DFT results

Calculations on a (110) slab of tetragonal FeRhAl2 (P4/mmm, tetragonal) (slab thickness = 8.2 Å) with PBEsol+DMFT yield a largest long-lived d-shell local moment in the paramagnetic state of 1.823 μ_B, a highest instantaneous on-site magnetic moment of the d electrons of 2.286 μ_B and a quasiparticle mass enhancement of 3.481.
With PBEsol+DMFT, we obtain for the (110) surface of Cr2CoGe (F-43m) (6.0 Å film) a largest long-lived d-shell local moment in the paramagnetic state of 2.826 μ_B and a highest instantaneous on-site magnetic moment of the d electrons of 3.293 μ_B.
Calculations on As_O (site 1 of 4) in monoclinic MgNiP2O7 (C2, monoclinic) (1 in every 21 substituted) with PBEsol+DMFT yield a largest long-lived d-shell local moment in the paramagnetic state of 1.892 μ_B and a highest instantaneous on-site magnetic moment of the d electrons of 1.921 μ_B.
Calculations on orthorhombic WMo2Ge6 (Fmmm, orthorhombic) with PBEsol+DMFT yield a largest long-lived d-shell local moment in the paramagnetic state of 0.046 μ_B, a highest instantaneous on-site magnetic moment of the d electrons of 1.710 μ_B and a quasiparticle mass enhancement of 1.050.
Calculations on a (110) slab of tetragonal ZrNbO4 (I41md, tetragonal) (slab thickness = 9.6 Å) with PBEsol+DMFT yield a largest long-lived d-shell local moment in the paramagnetic state of 0.163 μ_B and a highest instantaneous on-site magnetic moment of the d electrons of 1.490 μ_B.
Calculations on tetragonal Zr2CoPt3Si4 (P-4m2, tetragonal) with PBEsol+DMFT yield a largest long-lived d-shell local moment in the paramagnetic state of 0.280 μ_B and a highest instantaneous on-site magnetic moment of the d electrons of 1.387 μ_B.
With PBEsol+DMFT, we obtain for rhombohedral LiMnCl3 (R-3, rhombohedral) a largest long-lived d-shell local moment in the paramagnetic state of 4.858 μ_B and a highest instantaneous on-site magnetic moment of the d electrons of 4.872 μ_B.
With PBEsol+DMFT, we obtain for a (11-20) slab of hexagonal MoRu2Co (P-6m2, hexagonal) (slab thickness = 6.7 Å) a largest long-lived d-shell local moment in the paramagnetic state of 1.304 μ_B, a highest instantaneous on-site magnetic moment of the d electrons of 1.812 μ_B and a quasiparticle mass enhancement of 2.278.
Calculations on neutral Ba_i in trigonal BaMoSbO6 (P312, trigonal) (calculated in a cell of 27 atoms) with PBEsol+DMFT yield a largest long-lived d-shell local moment in the paramagnetic state of 1.066 μ_B and a highest instantaneous on-site magnetic moment of the d electrons of 1.814 μ_B.
With PBEsol+DMFT, we obtain for a free-standing 2D crystal of trigonal cobalt diselenide (P-3m1, trigonal) (3-layer) a largest long-lived d-shell local moment in the paramagnetic state of 0.144 μ_B, a highest instantaneous on-site magnetic moment of the d electrons of 1.363 μ_B and a quasiparticle mass enhancement of 1.203.
With PBEsol+DMFT, we obtain for Ti2Pd2AlSb (I-42d) a largest long-lived d-shell local moment in the paramagnetic state of 0.067 μ_B and a highest instantaneous on-site magnetic moment of the d electrons of 1.632 μ_B.
With PBEsol+DMFT, we obtain for a (110) slab of cubic La2IrPd (Fm-3m, cubic) (slab thickness = 10.1 Å) a largest long-lived d-shell local moment in the paramagnetic state of 0.007 μ_B, a highest instantaneous on-site magnetic moment of the d electrons of 0.738 μ_B and a quasiparticle mass enhancement of 1.002.